First-principles data

When Cu2GaAlTe4 (I-4) is calculated with r2SCAN meta-GGA, the electronic permittivity by r2SCAN is 9.98.